First-principles data

SnHf3O8 (No. 156) (-2% (10-10) biaxial strain) was studied in DFT (PBEsol), where its average volume per atom equals 29 Å3/atom.

Within PBE+D3(BJ), HfSSe (No. 156) is found to have an average volume per atom of 23 Å3/atom.